{"compound": "Hf2InN", "space_group": "R3m", "system": "(11-20) facet, 8.0 Å thick film", "method": "HSE06 hybrid DFT", "density of electronic states g(E) within roughly 0.2 eV on either side of the Fermi level [states/eV per atom]": 0.490}
{"compound": "SnGe3", "space_group": "R-3", "system": "(10-10) facet, 9.0 Å thick film", "method": "r2SCAN meta-GGA", "remark": "doubtful", "density of electronic states g(E) within roughly 0.2 eV on either side of the Fermi level [states/eV per atom]": 0.277}
{"compound": "Co3Al", "space_group": "Fm-3m", "method": "DFT-LDA", "density of electronic states g(E) within roughly 0.2 eV on either side of the Fermi level [states/eV per atom]": 1.402, "average vF [10⁵ m/s]": 1.780, "spin polarization around the Fermi energy [%]": -65.90, "maximum local spin moment [μB]": 1.553}
{"compound": "NbPt3Al2", "space_group": "P4/mmm", "system": "(101) surface, 10.9 Å film", "method": "HSE06 hybrid DFT", "density of electronic states g(E) within roughly 0.2 eV on either side of the Fermi level [states/eV per atom]": 0.345}
{"compound": "Zr5RuCo4", "space_group": "P4/mmm", "system": "(101) facet, 9.3 Å thick film", "method": "r2SCAN+rVV10", "density of electronic states g(E) within roughly 0.2 eV on either side of the Fermi level [states/eV per atom]": 0.613, "spin polarization around the Fermi energy [%]": 23.89, "maximum local spin moment [μB]": 1.526}
{"compound": "SrCa2Al", "space_group": "P4mm", "system": "(110) surface, 10.9 Å film", "method": "AM05", "density of electronic states g(E) within roughly 0.2 eV on either side of the Fermi level [states/eV per atom]": 0.894}
{"compound": "Nb5GaSn2", "space_group": "C2/c", "system": "(100) facet, 10.6 Å thick film", "method": "rev-vdW-DF2", "density of electronic states g(E) within roughly 0.2 eV on either side of the Fermi level [states/eV per atom]": 0.863}
{"compound": "ZrW4Mo5", "space_group": "P4/mmm", "method": "HISS", "density of electronic states g(E) within roughly 0.2 eV on either side of the Fermi level [states/eV per atom]": 0.333}